compound; theory; remark; energy barrier for the surface reaction from the adsorbed initial state [eV]
Mo(C₂H₅)Cl₃(ads) → Mo(C₂H₄)Cl₃(ads) + H(ads) on the Mo(110) surface; r2SCAN+rVV10//rev-vdW-DF2; "the same calculation in rev-vdW-DF2 missed its lab check; a bond is so stretched that an adsorbate may be little more than its pieces"; 0.53
CH₃ loss from Si(CH₃)₂(OC(CH₃)(CHC(CH₃)(O)))* to give Si(CH₃)(OC(CH₃)(CHC(CH₃)(O)))* and CH₃* on Ru(0001); rev-vdW-DF2; this method missed its lab check; 0.27